DFT results

Compound, Space group, Functional, Remark, Transverse sound velocity v_t of the polycrystalline aggregate [km s⁻¹], Θ_D (elastic) [K]
NiPd₃Si₈, Pm3̄m, PET-OMAD-S (machine-learned potential), -, 1.675, 229.3
Cu2ZnSiS2Te2, C2, DFT-PBEsol, -, 2.420, 290.5
Al₈Cu₃Hg, Pm3̄m, PET-OMat-S (machine-learned potential), -, 2.764, 357.1
Mo₂NbRhTa₂, I4/mmm, PET-MAD-S 1.6 (machine-learned potential), -, 2.517, 329.8
Ca2Ga2Al2Se3S5, P1, DFT-PBEsol, -, 2.168, 253.5
Au₉Ni₂Pt, C2/m, DFT-r2SCAN, doubtful, 1.231, 163.6
Be₂Cd₂STe₃, Pmm2, BLYP+D4, -, 1.883, 213.4
CMn₆NZn₂, Fm3̄m, MACE-MPA-0 (machine-learned potential), -, 3.272, 478.8
HfMg₃N₆TiZr, C2, optPBE-vdW, -, 4.780, 706.7
CaO₈Sn₃Sr, Cm, MACE-MPA-0 (machine-learned potential), -, 2.868, 388.3
AsB₂K₆PSb₂, P1, SevenNet-l3i5 (machine-learned potential), -, 1.326, 137.5
BaLa, Cmmm, DFT-HSE06, -, 1.334, 120.9
Ag₂In₂SSeTe₂, P1, DFT-PBEsol, -, 1.586, 173.2
AlInSb₂, Pmm2, DFT-r2SCAN, -, 2.337, 243.3
Br₄ClIn₃Na₂, C2/m, PET-MAD-S 1.6 (machine-learned potential), -, 1.391, 146.9
Ca₃S₂Se, Immm, DFT-PBEsol, -, 3.544, 408.4
Co₂InZn, P4/mmm, DFT-r2SCAN, -, 2.978, 419.3
ZnAlGaSe4, I-4, DFT-PBEsol, -, 2.312, 266.5
Cu2InGaSe3S, Cm, DFT-PBEsol, -, 2.222, 265.3
O₈PbSrV₂, P3̄, DFT-PBEsol, doubtful: two programs disagree under PBEsol, 1.577, 205.2
CrF₆Pb, R3̄, DFT-PBEsol, -, 1.422, 186.7
Pt2SiGe3, Pn-3m, SevenNet-l3i5 (machine-learned potential), -, 0.922, 120.5
Se₄SnTaTe₂Zr, Cm, DFT-r2SCAN, -, 1.336, 143.3
AlV, Cmmm, DFT-r2SCAN, -, 4.115, 566.4